{"compound": "amorphous HfO2 with 6.7 OH per nm²", "system": "reaction C2H6ClOSi* + H* → C2H7ClOSi at a full inhibitor layer of dichlorodimethylsilane (bound by SiMe2Cl2 + H* → SiC2H6Cl* + HCl; 3.3 per nm²), 1.19 nm² cell", "method": "ωB97M-V//r2SCAN+rVV10", "remark": "r2SCAN+rVV10 missed its lab check on layers' densities and losses; one patch of a glass that a learned potential made", "ΔE_rxn to the adsorbed products [eV]": 0.65, "reaction energy with products at infinite separation [eV]": 1.74, "energy cost of desorbing the volatile by-product [eV]": 1.09}
{"compound": "amorphous Si3N4 with 4.3 F and 4.3 NH per nm²", "system": "reaction N-H* + Ru(EtCp)2 → N-Ru(EtCp)* + EtCpH (Ru(EtCp)2 = bis(ethylcyclopentadienyl)ruthenium), 1.16 nm² cell", "method": "optB88-vdW//r2SCAN+rVV10", "remark": "not checked against measurements; its edge-sharing tetrahedra may be unusually reactive; one patch of a glass that a learned potential made; the slab has a lower form", "reaction energy before product desorption, relative to the separated reactants [eV]": 0.31, "overall energy change of reaction from isolated reactants to isolated products [eV]": 2.11, "energy cost of desorbing the volatile by-product [eV]": 1.80}
{"compound": "clean (110) surface of tungsten", "system": "reaction [C6H12BO2]* + HfCl4 → Cl* + [C6H12BO2]HfCl3* at a full inhibitor layer of pinacolborane (bound by HBpin → BC6H12O2* + ½ H2; 2.7 per nm²), slab cell with a surface area of 1.48 nm²", "method": "rev-vdW-DF2//r2SCAN+rVV10", "remark": "not checked against measurements", "reaction energy before product desorption, relative to the separated reactants [eV]": -0.85}
{"compound": "bare TiN(100)", "system": "reaction [C5H8N]* + Ru(tmm)(CO)3 → [C5H8N]Ru(tmm)(CO)2* + CO (Ru(tmm)(CO)3 = tricarbonyl(trimethylenemethane)ruthenium) at a full inhibitor layer of pentanenitrile (bound by BuCN → C5H8N* + ½ H2; 2.8 per nm²), less one molecule per cell,, 1.78 nm² cell", "method": "r2SCAN+rVV10", "remark": "not checked against measurements", "reaction energy before product desorption, relative to the separated reactants [eV]": 0.64, "overall energy change of reaction from isolated reactants to isolated products [eV]": 0.43}
{"compound": "amorphous MoO3 with 4.1 OH/nm² (model of the native oxide on Mo)", "system": "reaction O-H* + Ru(EtCp)2 → O-Ru(EtCp)* + EtCpH (Ru(EtCp)2 = bis(ethylcyclopentadienyl)ruthenium) at a full inhibitor layer of 3-hexyne (bound by hexyne + H* → C6H11*; 2.7 per nm²), slab cell with a surface area of 1.46 nm²", "method": "r2SCAN+rVV10", "remark": "not checked against measurements; one patch of a glass that a learned potential made", "overall energy change of reaction from isolated reactants to isolated products [eV]": 1.76}
{"compound": "hydroxyl-covered hexagonal La2O3(0001) (OH coverage 10.0 nm⁻²)", "system": "reaction [C6H5N]H* + Hf(NMe2)4 → [C6H5N]Hf(NMe2)3* + HNMe2 (Hf(NMe2)4 = tetrakis(dimethylamido)hafnium) at a full inhibitor layer of aniline (bound by aniline + OH* → C6H6N* + H2O; 3.3 per nm²), slab cell with a surface area of 1.20 nm²", "method": "rev-vdW-DF2//r2SCAN+rVV10", "remark": "not checked against measurements; other bonds change too; the slab has a lower form; the surface has many forms, and lower ones may exist", "reaction energy before product desorption, relative to the separated reactants [eV]": 0.99, "overall energy change of reaction from isolated reactants to isolated products [eV]": 0.67}
{"compound": "clean (0001) surface of cobalt", "system": "reaction RuCpEt(CO)2 → Ru(C5H5)(CO)2* + Et* (RuCpEt(CO)2 = dicarbonyl(cyclopentadienyl)(ethyl)ruthenium), slab cell with a surface area of 0.84 nm²", "method": "r2SCAN+rVV10", "remark": "not checked against measurements; a structure isn't fully relaxed", "ΔE, separated reactants → adsorbed products, annealed surface [eV]": -3.02}
{"compound": "bare Cu(111)", "system": "reaction [C6H6N]* + Hf(MeCp)2Me2 → Me* + [C6H6N]Hf(MeCp)2Me (Hf(MeCp)2Me2 = dimethylbis(methylcyclopentadienyl)hafnium) at a full inhibitor layer of aniline (bound by aniline → C6H6N* + ½ H2; 5.4 per nm²), 1.48 nm² cell", "method": "optB88-vdW//r2SCAN+rVV10", "remark": "not checked against measurements; a surface atom is drawn up, over an unknown barrier", "reaction energy before product desorption, relative to the separated reactants [eV]": 0.36}
{"compound": "amorphous Al2O3 with 7.2 OH per nm²", "system": "reaction C8H11O3Si* + H2 → C8H12O3Si + H* at a full inhibitor layer of trimethoxy(phenyl)silane (bound by SiPh(OMe)3 + H* → SiC8H11O2* + CH4O; 1.8 per nm²), 1.11 nm² cell", "method": "ωB97M-V//r2SCAN+rVV10", "remark": "r2SCAN+rVV10 missed its lab check on layers' densities and losses; one patch of a glass that a learned potential made; other bonds change too; the slab has a lower form", "reaction energy before product desorption, relative to the separated reactants [eV]": 1.16, "overall energy change of reaction from isolated reactants to isolated products [eV]": 3.07, "energy cost of desorbing the volatile by-product [eV]": 1.91}
{"compound": "adsorbate-free (111) surface of CoSi2 whose outermost trilayer is Si-Co-Si", "system": "reaction HfCl4 → HfCl3* + Cl* at a full inhibitor layer of aniline (bound by aniline → C6H6N* + H*; 3.6 per nm²), less one molecule per cell,, slab cell with a surface area of 1.10 nm²", "method": "r2SCAN+rVV10", "remark": "not checked against measurements", "reaction energy before product desorption, relative to the separated reactants [eV]": -1.41}
{"compound": "clean (111) surface of platinum", "system": "reaction HfCp(NMe2)3 → Hf(C5H5)(NMe2)2* + NMe2* (HfCp(NMe2)3 = (cyclopentadienyl)tris(dimethylamido)hafnium), slab cell with a surface area of 1.07 nm²", "method": "optB88-vdW//r2SCAN+rVV10", "remark": "not checked against measurements; its electronic state is in doubt; other bonds change too", "reaction energy before product desorption, relative to the separated reactants [eV]": -2.66}
{"compound": "bare Ru(0001)", "system": "reaction [C5H6O2]H* + Ru(acac)2(CO)2 → [C5H6O2]Ru(acac)(CO)2* + Hacac (Ru(acac)2(CO)2 = bis(acetylacetonato)dicarbonylruthenium) at a full inhibitor layer of acetylacetone (enol) (bound by Hacac → C5H7O2* + ½ H2; 2.5 per nm²), 1.57 nm² cell", "method": "optB88-vdW//r2SCAN+rVV10", "remark": "not checked against measurements", "reaction energy before product desorption, relative to the separated reactants [eV]": 0.38}